First-principles data

MACE-MPA-0 (machine-learned potential) predicts that MgSn$_2$O$_3$ (space group Cmc2$_1$, #36) has a ΔE$_f$ of -1.8 eV atom⁻¹. MACE-MPA-0 (machine-learned potential) predicts that GaInBN$_3$ (space group P3m1, #156) has a ΔE$_f$ of 0.0 eV atom⁻¹. PBEsol predicts that BaSrPI (space group R3m) has a ΔE$_f$ of -1.5 eV atom⁻¹. RPBE predicts that Cu$_2$RhCoAl$_4$ (space group P4/mmm, #123) (remark: doubtful: it includes the strain energy of another functional's geometry) has a ΔE$_f$ of -0.5 eV atom⁻¹. BLYP predicts that wolframite-type ScTaO$_4$ (space group P2/c, #13) has a ΔE$_f$ of -3.5 eV atom⁻¹. PBEsol predicts that EuSrNF (space group R3m) has a ΔE$_f$ of -2.0 eV atom⁻¹. PBEsol gives HfTa4C5 (space group Immm) (remark: doubtful: it includes the strain energy of another functional's geometry) a ΔE$_f$ of -0.8 eV atom⁻¹. SevenNet-0 (machine-learned potential) gives Ag2PbSiO4 (space group Pmmm) (remark: doubtful: it includes the strain energy of another functional's geometry) a ΔE$_f$ of -0.8 eV atom⁻¹. r2SCAN predicts that Li$_3$TlTe$_3$ (space group Pm-3m, #221) (remark: doubtful: it includes the strain energy of another functional's geometry) has a ΔE$_f$ of -0.6 eV atom⁻¹. SevenNet-0 (machine-learned potential) predicts that ScNaF$_4$ (space group R-3m, #166) has a ΔE$_f$ of -3.5 eV atom⁻¹. SCAN predicts that GeBiSbSe$_4$ (space group I-4m2, #119) (remark: doubtful: it includes the strain energy of another functional's geometry) has a ΔE$_f$ of -0.1 eV atom⁻¹. PET-MAD-S 1.6 (machine-learned potential) gives TaMoC2 (space group P4/mmm) a ΔE$_f$ of -0.3 eV atom⁻¹. PBE predicts that Er$_9$Fe$_{10}$Ge$_{10}$ (space group Immm, #71) has a ΔE$_f$ of -0.5 eV atom⁻¹. r2SCAN predicts that Ta$_4$NbW$_3$C$_4$ (space group Pm, #6) has a ΔE$_f$ of -0.5 eV atom⁻¹. PBE gives HfZr$_3$O$_8$ (space group Pmmm, #47) a ΔE$_f$ of -3.4 eV atom⁻¹. PBEsol predicts that Fe$_3$Ni$_5$ (space group Pmm2, #25) (remark: doubtful: it includes the strain energy of another functional's geometry) has a ΔE$_f$ of 0.0 eV atom⁻¹.